First-principles data

clean Ru(0001) surface, surface Ru atom (bonded to H and 9 Ru, and to C of the adsorbate; level with the adsorbate-free surface's top heavy atom) beside reacted thiophene (rearranged), coverage 0.99 × 10¹⁴ cm⁻² by RPBE ΔSCF on r²SCAN+rVV10 geometries (remark: its lab check passed, but had no case like this; other products may be lower) -> Fermi-referenced Ru 3d5/2 XPS binding energy calibrated to a single measured peak 279.81 eV, Ru 3d5/2 binding energy shift relative to the substrate peak -0.18 eV